Calculated properties

HSE06 ΔSCF on r²SCAN geometries predicts that an O atom (neighbours Ga at 1.82 Å (which has 4 O), Ga at 2.02 Å (4 O), In at 2.12 Å (5 O); 2.57 Å from the defect) at interstitial H (charge -1; as H on metal; nearest metals Ga at 1.6 Å, Ga at 2.4 Å, Ga at 2.7 Å, Ga at 2.8 Å and Zn at 3.4 Å) in a-In–Ga–Zn–O with cation ratio In:Ga:Zn = 1:2:1 (remark: not checked against measurements; a learned potential made the glass; usually not the lowest form at this charge; without the cell's charged background, about 0.2 eV higher per unit of positive charge) has an O 1s XPS binding energy shift vs. the mean over O atoms in the defect-free film of -0.15 eV.

DFT (r2SCAN) predicts that an interstitial Y atom (Y_i) in elemental silicon-I (total magnetic moment 2 μB for q = +1 and 3 μB for q = 0) (remark: the spin is unsure) has a configuration coordinate displacement ΔQ for the +1/0 transition of 0.73 amu^½ Å and a largest single-atom relaxation between charge states +1 and 0 of 0.04 angstrom.

ωB97X-D3(BJ) predicts that gaseous GeHF2 (name: difluorogermyl radical) has a harmonic vibrational wavenumber (mode 1 of 6, in increasing order) of 236 1/cm, a harmonic vibrational wavenumber (mode 2 of 6, in increasing order) of 640 1/cm, a harmonic vibrational wavenumber (mode 3 of 6, in increasing order) of 646 1/cm, a harmonic vibrational wavenumber (mode 4 of 6, in increasing order) of 708 1/cm, a harmonic vibrational wavenumber (mode 5 of 6, in increasing order) of 710 1/cm and a harmonic vibrational wavenumber (mode 6 of 6, in increasing order) of 2019 1/cm.

r²SCAN-D4/SMD//B3LYP-D4 predicts that Si–N bond cleavage by F⁻ in the silicon nitride cluster model Si(OH)F2-NHSiH3 in aqueous solution (microsolvated by 3 extra waters, 1 mol/L etchant, associative route) (remark: this method missed its lab check; the change with temperature is unreliable; ωB97M-V's Si-N barriers are far below those from measured etch rates) has a log10 of the Eyring rate constant per bond (s⁻¹) at 80 °C and 1 M etchant of 4.6.

ωB97M-V//ωB97X-D3(BJ) gives gaseous FeI2⁺ (cation of: iron diiodide) (remark: a ground state's spin is unsure) a spin degeneracy of the electronic ground state of 6.

r²SCAN+rVV10 on rescaled r²SCAN geometries predicts that P trapped at a vacancy in Mo (molybdenum) (space group Im-3m) (P neighboring 14 Mo, incl. vacancy formation, μ_P from PH3 with H2 as product) (remark: not checked against measurements) has a dissolution energy neglecting zero-point vibrations of -0.13 eV and a dissolution energy with r2SCAN zero-point correction of -0.34 eV.

optB88-vdW//rev-vdW-DF2 predicts that C2H4(ads) → 2 CH2(ads) on NbSi2(10-12) with Si termination (remark: not checked against measurements) has an energy change of the surface reaction, each species adsorbed on its own of -0.30 eV.

r²SCAN+rVV10 gives a pseudomorphic Zr overlayer on W(100) a lattice mismatch strain of the film against fcc (100) at the same volume per atom (positive if the film is stretched) of -1.3 %.

HSE06//r²SCAN+rVV10 predicts that the reaction O(surface) + 2 HBr(g) → 2 Br(surface) + H2O(g) on restructured bare (001) surface of monoclinic HfO2 following exchange of 5.7 oxygen atoms per nm² for 2 Br apiece (1.05 nm² surface cell) (remark: not checked against measurements; a rebuilt layer, which a real surface needn't reach) has an integral reaction energy at this coverage, averaged from zero coverage of -0.96 eV and a mean differential reaction energy over the coverage step from 2.8 per nm² to this coverage of -0.37 eV.

ωB97M-V//ωB97X-D3(BJ) gives the reaction GeHBr3⁺(g) → GeBr3(g) + H⁺(g) (remark: not checked against measurements) a 0 K dissociation energy of 6.39 eV.

detailed balance with unit sticking on optB88-vdW//rev-vdW-DF2 predicts that HCN on the Al/Rh-terminated (110) surface of RhAl (remark: the same calculation in rev-vdW-DF2 missed its lab check on binding energies) has a log₁₀ of the desorption rate coefficient in s⁻¹ at 200 °C of 4.3, a log₁₀ of the desorption rate coefficient in s⁻¹ at 300 °C of 6.5 and a log₁₀ of the desorption rate coefficient in s⁻¹ at 400 °C of 8.0.

BEEF-vdW on rev-vdW-DF2 geometries gives an ordered monolayer of the silanetriol C11H26O3Si (O-H* + R-Si(OH)3 → O-Si(OH)2R* + H2O, R = undecyl) on hydroxylated α-Al2O3(0001) surface with 15.3 bridging OH groups per nm² (molecular coverage 3.41 nm⁻², 2 per periodic cell) (remark: not checked against measurements; the silanes aren't cross-linked) a ΔE_rxn per molecule (vs uncoated surface + gas, negative if favourable) of -0.68 eV.

LAK + defect scattering theory gives off-center Cl on Ta's site in Al3Ta (tantalum trialuminide) (space group I4/mmm) (Al3Ti-type structure) (remark: not checked against measurements; only the initial slope, as a whole at.% may add far less; spin-orbit coupling would change it) a Tr(Δρ_0)/(3c) (c → 0) of 97.6 μΩ cm per at.%.

ωB97M-V//ωB97X-D3(BJ) predicts that gaseous La(iPr-fmd)⁻ (doublet, anion of: (N,N'-diisopropylformamidinato)lanthanum) has a quartet–doublet electronic energy gap (E_Q − E_D) of 0.60 eV.

rev-vdW-DF2 predicts that the reaction Rh(EtCp)(cod)* + O* → Rh(EtCp)* + cyclo[CH(O)CH2CH2CHCHCH2CH2CH]* on Rh(111) (cod: 1,5-cyclooctadiene) (remark: this method puts whole depositions too far uphill) has an energy change of the surface reaction, each species adsorbed on its own of -0.77 eV.

LAK on r²SCAN geometries gives an O atom (neighbours Zn at 2.03 Å (which has 5 O), In at 2.16 Å (5 O), Zn at 2.17 Å (5 O), In at 2.27 Å (5 O); 2.69 Å from the defect) at interstitial H (charge -1; as H on metal; nearest metals In at 1.9 Å, In at 2.0 Å, Zn at 3.3 Å, Zn at 3.3 Å and Ga at 3.3 Å) in amorphous InGaZnO4 (a-InGaZnO4) (remark: such values missed their lab check; a learned potential made the glass; usually not the lowest form at this charge) a nuclear quadrupole coupling constant C_Q of ¹⁷O of 4.37 MHz and an electric field gradient asymmetry parameter of 0.16.

transition-state theory on ωB97M-V//r²SCAN+rVV10 gives the reaction SiH4(g) → SiH3* + H* (dissociative adsorption; SiH3 goes to the C atom and H to the Si atom) at two bonded surface atoms (bare Si and bare C) on otherwise H-passivated 4H-SiC(11-20) (1.07 nm² surface cell) (remark: r2SCAN+rVV10 missed its lab check on barriers) a lg(r/s⁻¹) per free surface site, gas → TS, 1 Torr, 1100 °C of 3.1, a lg(r/s⁻¹) per free surface site, gas → TS, 1 Torr, 1350 °C of 3.1, a lg(r/s⁻¹) per free surface site, gas → TS, 1 Torr, 1600 °C of 3.1 and a log10 of the surface reaction rate constant in s⁻¹, starting from the adsorbed state, at 1100 °C of 10.9.

DLPNO-CCSD(T)/CBS//B3LYP-D4 plus ωB97M-V/SMD solvation gives the Si-N cleavage reaction in silicon nitride wet etching by aqueous OH⁻ (model cluster Si(NH2)2(OH)-NHSiH3) (microsolvated by 3 extra waters, 1 mol/L etchant, associative route) (remark: this method missed its lab check; the change with temperature is unreliable; ωB97M-V's Si-N barriers are far below those from measured etch rates) a log10 of the Eyring rate constant per bond (s⁻¹) at 80 °C and 1 M etchant of 2.3.

LAK on r²SCAN geometries gives an O atom (bonded to 3 In and 1 Zn; 3.90 Å from the defect) at an O vacancy holding two H (charge 0; as two H on metals; the missing O was bonded to 3 In and 1 Ga; nearest metals In at 2.2 Å, In at 2.2 Å, In at 2.2 Å, Ga at 2.3 Å and In at 3.1 Å) in a-In–Ga–Zn–O with cation ratio In:Ga:Zn = 4:1:1 (remark: such values missed their lab check; a learned potential made the glass) a nuclear quadrupole coupling constant C_Q of ¹⁷O of 1.48 MHz.

HISS predicts that a near-interface hydrogen interstitial in HfO2/SiO2/strained Si0.75Ge0.25(001) (lattice-matched in plane to Si) (0.4 Å from interface 4 on the Si0.75Ge0.25 side, bottom Si0.75Ge0.25(001) surface in contact with SiO2, bound to 2 Si in the +1 charge state and 1 Si in the -1 state) (remark: one site in one model; a metastable level in HSE06; the same calculation in HSE06 missed its lab check) has a trap energy E_T − E_V for the +1/0 transition, with respect to the Si0.75Ge0.25 valence band of 0.91 eV and a trap energy E_T − E_V for the 0/-1 transition, with respect to the Si0.75Ge0.25 valence band of 0.40 eV.

DFT (r2SCAN) predicts that an In atom (bonded to 5 O; 3.83 Å from the defect) at an O vacancy (charge 0; the missing O was bonded to 3 In and 1 Ga; nearest metals In at 2.1 Å, In at 2.1 Å, Ga at 2.2 Å, In at 2.4 Å and In at 2.6 Å) in a-In–Ga–Zn–O with cation ratio In:Ga:Zn = 3:1:1 (remark: such values missed their lab check, which had only other elements; a learned potential made the glass; it may ionize in a larger cell) has a QCC C_Q for In-115 of 200 MHz and an electric field gradient asymmetry parameter of 0.56.

HSE06 at r²SCAN's lattice gives Ge on Ga's site next to interstitial H in beta-Ga2O3 (space group C2/m) (charge 0, at a 4-fold site of Ga, C1 symmetry, local vibrational mode: the 2nd highest of 3, mainly a stretch of Ga-H) a harmonic wavenumber ν̃ of 1381 1/cm.

r²SCAN+rVV10 predicts that a (111) superlattice of perovskite SrTiO3 and SrHfO3 (3 and 1 cation planes in turn, stress-free, space group P-1) (remark: not checked against measurements) has an average bond length d_av of Sr of 2.739 angstrom, a shortest nearest-neighbour bond length at Sr sites of 2.562 angstrom, an effective coordination number of Sr of 10.8, a Δr_max(Sr) from the ideal site of 0.08 angstrom, an average bond length d_av of Ti of 1.959 angstrom and a shortest nearest-neighbour bond length at Ti sites of 1.933 angstrom.

harmonic transition-state theory on rev-vdW-DF2 predicts that the reaction cyclo[CH(O)CH2CHCHCHCH2CH2CH]* + O* → cyclo[CH(O)CH2CHCHCHCHCH2CH]* + OH* on Cu(111) (remark: this method missed its lab check on barriers) has a log10 of the forward rate constant in s⁻¹ at 200 °C, per site at unit coverages of 8.5, a log10 of the forward rate constant in s⁻¹ at 300 °C, per site at unit coverages of 9.3, a log10 of the forward rate constant in s⁻¹ at 400 °C, per site at unit coverages of 9.9 and a common logarithm of the rate constant of the back reaction in s⁻¹ per site, at 300 °C and unit coverages of 4.7.